Simulation summary

rhombohedral Ti<sub>3</sub>ZrLu<sub>4</sub>O<sub>14</sub> [R-3m]
functional: PBEsol
remark: doubtful: the cell and its end members may not have kept one structure
energy of mixing from Lu2Ti2O7 and Lu2Zr2O7 in the Fd-3m structure: 0.781 meV/atom